When the (100) surface of Si0.5Ge0.5, reconstructed p(2×2) with buckled dimers and initially bare, after adsorbing 6.5 Cl per square nanometre (1.23 nm² surface cell) is calculated with r2SCAN+rVV10 (remark: from a provisional projection; one random arrangement of the alloy), the initial average ICOHP of the back bonds to germanium and silicon left intact by the modification, for surface silicon that binds 1 of the introduced chlorine atoms is -5.56 eV and the mean back-bond ICOHP after the modification step for surface silicon bearing 1 added Cl (intact bonds to germanium and silicon only) is -5.25 eV.